First-principles data

We ran PBEsol+DMFT on a neutral v_Mg center in orthorhombic BaMg2MnSe4 (#63) (32-atom simulation cell) and found that its highest long-lived on-site d-electron moment in the paramagnetic (PM) phase is 4.637 Bohr magnetons and its maximum instantaneous local moment of a d shell is 4.680 Bohr magnetons.

When rhombohedral BaPd2Au (#166) is calculated with HSE06 (remark: doubtful: it includes the strain energy of another functional's geometry), the formation energy from the elements is -0.63 eV atom⁻¹.

We ran HSE06+D3 on a freestanding sheet of monoclinic Hf3TiS2Se6 (#12) (1L) and found that its calculated E_g is 0.96 eV.

We ran optB86b-vdW on a Cd_Al center in tetragonal Sr3AlO4F (#140) (site fraction 1/4) (remark: doubtful: it includes the strain energy of another functional's geometry) and found that its substitutional energy is 7.82 eV.

We ran PBEsol on the (001) surface of AmP (Fm-3m) (8.4 Å film) and found that its electron work function is 3.69 eV.

We ran BEEF-vdW on tetragonal Fe2Rh8Zn2SnPb3 (#139) and found that its net magnetic moment μ is 0.49 μB/atom.

When Ga4Al4Te3SeS4 (P3m1) is calculated with rev-vdW-DF2 (remark: doubtful), the hole effective mass m_h* harmonically averaged over directions is 0.267 m0.

We ran r2SCAN+SOC on a neutral La vacancy (next to 1 Ge, 2 P and 3 Te) in La4GePTe2 (P2/m) (32-atom cell) and found that its density of states within about 0.4 eV of the Fermi energy is 0.208 states/eV per atom.

We ran rev-vdW-DF2 on a freestanding sheet of 1T-hafnium diselenide (#164) (layer count 4) and found that its hole effective mass m_h* harmonically averaged over directions is 0.180 m0.

We ran MS0 on the (110) face of cubic SnAu (#221) (12.3 Å slab) and found that its density of states within about 0.2 eV of the Fermi energy is 0.410 states/eV per atom.

When a neutral Ga-on-Rh antisite in Sc4RhZnGa2 (R-3m) (32-atom cell, from the pure elements) is calculated with AM05 (remark: doubtful: it includes the strain energy of another functional's geometry), the defect formation enthalpy ΔH_f is 0.36 eV.

We ran HSE06 on the (010) face of monoclinic CaYO2Cl (#12) (5.9 Å slab) and found that its ionisation energy is 6.00 eV.

We ran PBEsol on a neutral Va_Ta center (site 1 of 4) in trigonal VTa4NbC6 (#156) (48-atom simulation cell) and found that its density of states within about 0.4 eV of the Fermi energy is 0.342 states/eV per atom.

We ran HSEsol on a sheet of CrSeBr (P3m1) (3 layers) and found that its largest local magnetic moment (spin contribution) is 3.224 Bohr magnetons.

When a freestanding sheet of trigonal CdAt2 (#164) (layer count 2) is calculated with HSE06+D3, the calculated E_g is 2.53 eV.

We ran HSE06 on tetragonal VRh4Pt4 (#139) and found that its calculated E_g is 0.00 eV.